When Cr$_{5}$Mn (Cmmm) is calculated with PBEsol, the spin polarization near E$_{F}$ is 11.72 %.